We ran RPA@r2SCAN on Sc3Ir2Ag in P4/mmm and found that its formation energy from the elements is -0.82 eV atom⁻¹. When B3PAsSb in P3m1 is calculated with PET-MAD-S 1.6 (machine-learned potential), the formation energy from the elements is 0.01 eV atom⁻¹. When Ga5N2As3 in I-4m2 is calculated with PET-OMat-S (machine-learned potential), the formation energy from the elements is -0.17 eV atom⁻¹. When BeZnGe2As4 in I-4 is calculated with r2SCAN+D3(BJ) (remark: doubtful: it includes the strain energy of another functional's geometry), the formation energy from the elements is -0.22 eV atom⁻¹. When KNa2P in Fm-3m is calculated with PET-OMat-S+D3(BJ) (machine-learned potential), the formation energy from the elements is -0.35 eV atom⁻¹. We ran OFR2 on IrRhCdAl in F-43m and found that its formation energy from the elements is -0.39 eV atom⁻¹. We ran PET-OMAD-S (machine-learned potential) on TiMo2TaSi4 in Pmm2 and found that its formation energy from the elements is -0.40 eV atom⁻¹. When ScZrSi2As2 in P4mm is calculated with HSE06, the formation energy from the elements is -0.72 eV atom⁻¹. We ran r²SCAN on AlGeO3 in P-31m and found that its formation energy from the elements is -2.51 eV atom⁻¹. We ran r²SCAN on Na2AgTlBr6 in R3 and found that its formation energy from the elements is -1.16 eV atom⁻¹. We ran WC on Ti3Zn in I4/mmm and found that its formation energy from the elements is -0.12 eV atom⁻¹. When YScO3 in R3c is calculated with HSE06, the formation energy from the elements is -3.76 eV atom⁻¹. We ran PET-OMat-S+D3(BJ) (machine-learned potential) on AgGeP in R3m and found that its formation energy from the elements is 0.07 eV atom⁻¹. We ran r²SCAN on Pd2AgGa2 in P-3m1 and found that its formation energy from the elements is -0.36 eV atom⁻¹. We ran LDA on SrPbCu2As2 in P-3m1 (remark: doubtful: it includes the strain energy of another functional's geometry) and found that its formation energy from the elements is -0.40 eV atom⁻¹. When TaWSi2C4 in P3m1 is calculated with LDA (remark: doubtful: it includes the strain energy of another functional's geometry), the formation energy from the elements is 0.10 eV atom⁻¹. We ran vdW-DF3-opt2 on Ta2Nb4AsP5 in Cm (remark: doubtful: it includes the strain energy of another functional's geometry) and found that its formation energy from the elements is -0.96 eV atom⁻¹. When ScInO2 in P63/mmc is calculated with r²SCAN, the formation energy from the elements is -2.55 eV atom⁻¹. We ran BEEF-vdW on Ba2ZrPdO6 in Fm-3m and found that its formation energy from the elements is -2.44 eV atom⁻¹. When Mg3Zn2Te5 in I-4m2 is calculated with GGA-PBEsol, the formation energy from the elements is -0.64 eV atom⁻¹. When MgSnSiO5 in Cc is calculated with optB88-vdW (remark: doubtful: it includes the strain energy of another functional's geometry), the formation energy from the elements is -2.58 eV atom⁻¹. When SrAl2P2 in P63/mmc is calculated with r²SCAN, the formation energy from the elements is -0.86 eV atom⁻¹. We ran MACE-MPA-0 (machine-learned potential) on Be2CdZnTe4 in P3m1 and found that its formation energy from the elements is -0.37 eV atom⁻¹. We ran SevenNet-l3i5 (machine-learned potential) on Sr4PbO5 in I4 and found that its formation energy from the elements is -2.39 eV atom⁻¹. When Cs2KZrOH5 in I4mm is calculated with HSE06, the formation energy from the elements is -0.71 eV atom⁻¹. When NbNi2Sn in Fm-3m is calculated with PET-OMat-S (machine-learned potential), the formation energy from the elements is -0.21 eV atom⁻¹. When TiNbRu3Al in Amm2 is calculated with LDA (remark: doubtful: it includes the strain energy of another functional's geometry), the formation energy from the elements is -0.62 eV atom⁻¹. When ZrPtO4 in I4_1md is calculated with LDA (remark: doubtful: it includes the strain energy of another functional's geometry), the formation energy from the elements is -2.28 eV atom⁻¹. When Ti5Pt3 in P4/mmm is calculated with vdW-DF2, the formation energy from the elements is -0.70 eV atom⁻¹. When Au5In in P-62m is calculated with AM05, the formation energy from the elements is -0.10 eV atom⁻¹. We ran GGA-PBEsol on CoMoF6 in R-3 (remark: not the ground state) and found that its formation energy from the elements is -2.09 eV atom⁻¹. When TaNbCu3In3 in P4mm is calculated with HSE06, the formation energy from the elements is 0.21 eV atom⁻¹.